First-principles data

Ti substituting for Si at the Σ3 (112)[1-10] symmetric tilt grain boundary in fluorite CoSi2, one solute atom per 1.04 nm² / DFT-PBEsol (remark: not checked against measurements) / segregation energy from a substitutional site in bulk CoSi2 (negative if bound) (most stable site) -0.63 eV
amorphous In-Ga-Zn-O (In:Ga:Zn = 2:3:1), O atom (bonded to 2 In, 1 Ga and 1 Zn; 3.22 Å from the defect) at an O vacancy holding one H (charge +1; as H on metal; the missing O was bonded to 1 In and 2 Ga; nearest metals Ga at 1.6 Å, In at 2.5 Å, Ga at 2.8 Å, Ga at 2.8 Å and In at 3.2 Å) / HSE06 on r²SCAN geometries (remark: such values missed their lab check; a learned potential made the glass; includes a lasting rearrangement of the glass) / quadrupole coupling C_Q of ¹⁷O 3.73 MHz
MoC (P-6m2), Zn on C's site, rich limits set by the pure elements or spontaneous vacancies, ignoring other compounds / optB86b-vdW on r²SCAN geometries (remark: not checked against measurements) / solution energy (Mo-rich, Zn from bulk Zn) 5.18 eV / solution energy (C-rich, Zn from bulk Zn) 5.63 eV
gaseous SiHFBr, name: bromofluorosilyl radical / binary-encounter-Bethe (BEB) theory on G0W0 levels//ωB97X-D3(BJ) (remark: not checked against measurements) / total electron-impact ionization cross section at 70 eV 8.48 Å² / total electron-impact ionization cross section at 100 eV 8.17 Å² / total electron-impact ionization cross section at 200 eV 6.42 Å² / total electron-impact ionization cross section at 500 eV 3.75 Å² / total electron-impact ionization cross section at 1000 eV 2.27 Å²
the aqueous cleavage of the Si-O bond of Si-OH at a bridgehead of the cage Si(OSiH2O)3SiH (a cluster model of SiO2) by water, 3 further explicit waters, in pure water, associative path / r²SCAN-D4/SMD//B3LYP-D4 (remark: this method missed its lab check; in ωB97M-V/SMD it lies below a neighboring minimum, so is no barrier from that side) / Gibbs energy of the first transition state relative to the separated reactants (Si-O forms, 25 °C) 48.3 kJ/mol / Gibbs energy of the second transition state relative to the separated reactants (2 H transfers, 25 °C) 68.7 kJ/mol / Gibbs energy of the third transition state relative to the separated reactants (2 H transfers, 25 °C) 68.7 kJ/mol
hydroxylated hexagonal-phase La2O3 (0001) (OH coverage = 10.0 nm⁻²), reaction O-H* + Hf(NMe2)4 → O-Hf(NMe2)3* + HNMe2 (first ligand exchange), 1.20 nm² cell / ωB97M-V//r²SCAN+rVV10 (remark: r2SCAN+rVV10 missed its lab check on barriers; the path ends above the lowest product, and the step's own rise may be far lower) / overall barrier (largest rise from any state to a later one, desorption included) 0.74 eV
SiH2I2* → SiH2I* + I* on Si-terminated C54-TiSi2(111) with preadsorbed CH3 at 10.3 nm⁻², 1.36 nm² cell / optB88-vdW//rev-vdW-DF2 (remark: the same calculation in rev-vdW-DF2 missed its lab check on clean surfaces' barriers; the surface itself rearranges; the layer rearranges into a lower form than its reference; the layer has a lower arrangement that the search missed; counts from the reactant's rearranged layer; may include a further rebuilding of the surface; the barrier may be too low, as DFT didn't follow the whole path) / activation barrier from the adsorbed reactant 1.75 eV
amorphous In-Ga-Zn oxide (In:Ga:Zn = 5:1:6), O atom (bonded to 1 In, 1 Ga and 2 Zn; 2.85 Å from the defect) at interstitial H (charge +1; as a hydroxyl; nearest metals Zn at 2.4 Å, Zn at 2.4 Å, In at 2.6 Å, Ga at 2.7 Å and In at 2.9 Å) / DFT-r2SCAN (remark: not checked against measurements; a learned potential made the glass; without the cell's charged background, about 0.2 eV higher per unit of positive charge; with the core hole its sign may differ) / initial-state O 1s binding-energy shift (relative to its element's mean in the defect-free film) 1.06 eV / initial-state O 1s binding-energy shift (relative to the same atom without the defect) 0.09 eV